When the (001) facet of SbSiZr (P4/nmm, tetragonal) (slab: large) is calculated with RPBE, the RPBE adsorption energy of H is 0.06 eV, the adsorption energy of CO calculated with the RPBE functional is -0.30 eV and the ΔE_H* − ΔE_CO* from RPBE is 0.35 eV. We ran r²SCAN on GdRh3 (R-3m) and found that its B0 is 176 GPa.